Computed values

Q: What does r2SCAN ΔSCF on r2SCAN+rVV10 geometries give for a surface Mg atom (bonded to 5 O, and to O of the adsorbate; 1.1 Å below the adsorbate-free surface's top heavy atom; one of 3 alike) beside the adsorbed product of the step OH* + MeSO3H → O3SMe* + H2O on hydroxyl-terminated MgO(111) with 13.1 bridging OH groups per square nanometer (1.09 nm⁻² coverage) (remark: its lab check passed, but had no case like this; the product may have lower forms)?
A: The magnesium 2p3/2 core-electron binding energy shift (ΔCEBE) from the same level in the substrate is 0.28 eV, the initial-state Mg 2p3/2 chemical shift referenced to the substrate signal is 0.16 eV and the final-state component of the Mg 2p3/2 CLS (referenced to the substrate line) is 0.12 eV.